Computed values

r²SCAN+rVV10 predicts that rhombohedral ordered YbTe$_{0.8}$S$_{0.2}$ (R$\bar{3}$m, rhombohedral) has a formation energy from the elements of -1.94 eV atom⁻¹.

hybrid DFT (HSE06) predicts that orthorhombic SrPoO$_3$ (P2$_1$2$_1$2$_1$, orthorhombic) has a calculated direct band gap of 3.42 eV.

DFT (r2SCAN) gives monoclinic LuHf$_2$ZrN$_5$ (Cm, monoclinic) a volumetric mass density of 9.02 g cm⁻³, an energy relative to competing phases of 61 meV/atom and a cohesive energy E$_c$ of 7.05 eV atom⁻¹.

DFT (r2SCAN) gives YTh2C6 (C2/c) a formation energy from the elements of -0.36 eV atom⁻¹.

hybrid DFT (HSE06) predicts that monoclinic RbNb$_3$O$_8$ (P2$_1$/m, monoclinic) has a net magnetic moment μ of 0.00 μ_B/atom.

DFT (r2SCAN) gives rhombohedral Li$_3$Ti$_3$V$_5$Co$_8$Si$_8$ (R3m, rhombohedral) a volumetric mass density of 5.55 g cm⁻³ and an energy relative to competing phases of 23 meV/atom.

DFT (r2SCAN) predicts that hexagonal ScFe$_6$Sn$_5$Ge (P$\bar{6}$m2, hexagonal) has a largest atom-resolved magnetic moment of 2.66 Bohr magnetons, a net magnetization of 0.00 T, a Fermi-level spin polarization magnitude of 0.00 % and a magnetic energy difference ΔE = E$_{other}$ − E$_{FM}$ (lowest-energy other order) of -12 meV per magnetic atom.

DFT (r2SCAN) gives rhombohedral NdBN$_2$ (R$\bar{3}$c, rhombohedral) (remark: 4f moments left out) a net magnetic moment μ of 0.00 μ_B/atom.